DFT results

Crystal & Space group & System & measured & Functional & Remark & Result \\
\hline
(10-10)-oriented HfZr$_{2}$N$_{3}$ surface & P-3m1, No. 164 & d$_{slab}$ = 11.1 Å & - & optB88-vdW & doubtful: it includes the strain energy of another functional's geometry & γ$_{surf}$ 2.80 J m⁻² \\
(100)-oriented β-gallium oxide surface & - & d$_{slab}$ = 18.2 Å & - & PBE+D3(BJ) & - & E$_{vac}$ − E$_{VBM}$ 7.15 eV \\
(110)-oriented zinc-blende Si$_{0.5}$Ge$_{0.5}$ surface & - & H-capped slab of thickness 3.9 Å & Si0.5Ge0.5 (alloy, amorphous): optical gap 1.45 eV (film, hydrogenated a-Si,Ge:H, about 50 at.% Ge, glow discharge, Tauc plot) & PBEsol & - & calculated electronic band gap 2.09 eV \\
PdTeSe & P3m1 & (11-20) surface, 3.9 Å film & - & PBE & - & E$_{vac}$ − E$_{VBM}$ 4.47 eV \\